DFT results

amorphous InGaZnO4 with 6.9×10¹⁴ OH/cm², reaction O-AlCl2* + H2O → O-AlCl(OH)* + HCl (co-reactant's ligand exchange; following O-H* + AlCl3 → O-AlCl2* + HCl; the grafted Al is bonded to one O and one OH of the surface), surface cell area 1.16 nm² by transition-state theory on r2SCAN+rVV10 (remark: this method missed its lab check on barriers; a higher saddle may lie on the way; one patch of a glass that a learned potential made; the barrier may be largely the molecule's release from another site; the products lie above the transition state) => log rate (base 10, s⁻¹ per free site) with the gas at 1 Torr as the initial state, at 200 °C 2.4, log rate (base 10, s⁻¹ per free site) with the gas at 1 Torr as the initial state, at 300 °C 2.2, log rate (base 10, s⁻¹ per free site) with the gas at 1 Torr as the initial state, at 400 °C 2.2, log10(k/s⁻¹) from the adsorbed state at 100 °C 1.2, log10(k/s⁻¹) from the adsorbed state at 200 °C 3.6, log10(k/s⁻¹) from the adsorbed state at 300 °C 5.1
(101) surface of α-cristobalite SiO2 with a single-silanol density of 4.9 nm⁻², etch step (*O)SiF3 + HBr(g) → *OH + SiBrF3(g) (HBr breaking the last Si-O back bond; once the site has reacted with 2 HF), 1.63 nm² supercell by transition-state theory on HSE06-D3(BJ)//r2SCAN+rVV10 with a ωB97M-V cluster correction (remark: r2SCAN+rVV10 missed its lab check on barriers; a higher saddle may lie on the way; the saddle covers only a later part of the step) => log10 of the rate of passage through the TS in s⁻¹ per free site from the gas-phase reactant at 1 Torr and 25 °C -16.9, log10 of the rate of passage through the TS in s⁻¹ per free site from the gas-phase reactant at 1 Torr and 250 °C -8.9, log10 of the rate of passage through the TS in s⁻¹ per free site from the gas-phase reactant at 1 Torr and 600 °C -4.5, log (base 10) of the forward rate constant in 1/s at 25 °C, with the barrier measured from the start of the path -9.3, log (base 10) of the forward rate constant in 1/s at 250 °C, with the barrier measured from the start of the path 0.3
Si0.5Ge0.5(100)-2×1 with one H saturating the dangling bond of each dimer atom, etch step (*GeH)(*Si)2SiH + HCl(g) → (*GeH)(*Si)SiHCl + *SiH (HCl breaking the Si-Si back bond), central Si, starting bonds to H/Si/Si/Ge = 1.49/2.35/2.36/2.46 Å, dissociation of the 2.36 Å bond, 1.22 nm² per cell by transition-state theory on rev-vdW-DF2//r2SCAN+rVV10 (remark: r2SCAN+rVV10 missed its lab check on barriers; a lower path may exist; one random arrangement of the alloy) => log10 of the rate of passage through the TS in s⁻¹ per free site from the gas-phase reactant at 1 Torr and 25 °C -14.5, log10 of the rate of passage through the TS in s⁻¹ per free site from the gas-phase reactant at 1 Torr and 250 °C -6.9, log10 of the rate of passage through the TS in s⁻¹ per free site from the gas-phase reactant at 1 Torr and 600 °C -2.7, log10(k/s⁻¹) for barrier crossing from the adsorbed state at 25 °C -8.0, log10(k/s⁻¹) for barrier crossing from the adsorbed state at 250 °C 0.5
hydroxylated α-Al2O3 substrate, (0001) face, bridging OH site density 15.3 nm⁻², reaction (O)2Al(OiPr)* + H2O → (O)2Al(OH)* + iPrOH (co-reactant's ligand exchange; following O-H* + AlMe2(OiPr) → O-AlMe(OiPr)* + CH4 and then O-H* + O-AlMe(OiPr)* → (O)2Al(OiPr)* + CH4; the grafted Al is bonded to one Al, two O and one OH of the surface), surface cell area 1.37 nm² by transition-state theory on HSE06-D3(BJ)//r2SCAN+rVV10 (remark: r2SCAN+rVV10 missed its lab check on barriers; the products lie above the transition state) => log rate (base 10, s⁻¹ per free site) with the gas at 1 Torr as the initial state, at 100 °C 3.5, log rate (base 10, s⁻¹ per free site) with the gas at 1 Torr as the initial state, at 200 °C 3.2, log rate (base 10, s⁻¹ per free site) with the gas at 1 Torr as the initial state, at 300 °C 3.0, log rate (base 10, s⁻¹ per free site) with the gas at 1 Torr as the initial state, at 400 °C 2.9, log10(k/s⁻¹) from the adsorbed state at 100 °C 6.0, log10(k/s⁻¹) from the adsorbed state at 200 °C 7.6
clean silicon (001) 2×1 surface with one phosphorus atom in the nearest like top-layer site not bonded to the site, reaction Si2H6(g) → Si2H5* + H* (dissociative adsorption) at the two atoms of one dimer (bare Si and bare Si), surface cell area 2.36 nm² by transition-state theory on HSE06-D3(BJ)//r2SCAN+rVV10 (remark: r2SCAN+rVV10 missed its lab check on barriers) => log rate (base 10, s⁻¹ per free site) with the gas at 1 Torr as the initial state, at 600 °C 4.2, log rate (base 10, s⁻¹ per free site) with the gas at 1 Torr as the initial state, at 800 °C 3.7, log rate (base 10, s⁻¹ per free site) with the gas at 1 Torr as the initial state, at 1000 °C 3.4, log10(k/s⁻¹) from the adsorbed state at 400 °C 9.7, log10(k/s⁻¹) from the adsorbed state at 600 °C 10.1, log10(k/s⁻¹) from the adsorbed state at 800 °C 10.4
bare TiO2 anatase (101), etch step *Ti + *OH + HCl(g) → *Ti-Cl + H2O(g) (HCl turning OH into H2O; once the site has reacted with 1 HCl), surface unit cell of 1.16 nm² by transition-state theory on ωB97M-V//r2SCAN+rVV10 (remark: not checked against measurements; the barrier may be largely the molecule's release from another site; the products lie above the transition state) => lg(r/s⁻¹) per free surface site at 25 °C, starting from the gas at a pressure of 1 Torr 2.7, lg(r/s⁻¹) per free surface site at 250 °C, starting from the gas at a pressure of 1 Torr 2.6, lg(r/s⁻¹) per free surface site at 600 °C, starting from the gas at a pressure of 1 Torr 2.7, log10(k/s⁻¹) from the adsorbed state at 25 °C 2.7, log10(k/s⁻¹) from the adsorbed state at 250 °C 7.1, log10(k/s⁻¹) from the adsorbed state at 600 °C 9.5
Si(100)-(2×1):F with one F on each dimer atom, etch step F2(g) → F (on a further Si) + F (on its neighbour Si and a further Si), with the surface's Si-Si parted (the first reaction of F2 near the Ge-Si back bond of (*Si)2GeF2; once the site has reacted with 1 F2; Ge in place of the reacting Si atom), surface unit cell of 1.18 nm² by transition-state theory on RPBE//r2SCAN+rVV10 (remark: r2SCAN+rVV10 missed its lab check on barriers; another bond may react more easily; the saddle may be that of another motion) => lg(r/s⁻¹) per free surface site at 25 °C, starting from the gas at a pressure of 1 Torr -1.9, lg(r/s⁻¹) per free surface site at 250 °C, starting from the gas at a pressure of 1 Torr 0.4, lg(r/s⁻¹) per free surface site at 600 °C, starting from the gas at a pressure of 1 Torr 1.8
Ge(100)-(2×1), with one Cl on each dimer atom, etch step (*Ge)2GeCl2 + HCl(g) → (*Ge)GeCl3 + *GeH (HCl breaking the Ge-Ge back bond; once the site has reacted with 1 Cl2), 1.28 nm² cell by transition-state theory on rev-vdW-DF2//r2SCAN+rVV10 (remark: r2SCAN+rVV10 missed its lab check on barriers; a lower path may exist; includes the strain of a crowded layer) => lg(r/s⁻¹) per free surface site at 25 °C, starting from the gas at a pressure of 1 Torr -8.6, lg(r/s⁻¹) per free surface site at 250 °C, starting from the gas at a pressure of 1 Torr -3.5, lg(r/s⁻¹) per free surface site at 600 °C, starting from the gas at a pressure of 1 Torr -0.6, log10(k/s⁻¹) from the adsorbed state at 25 °C -1.7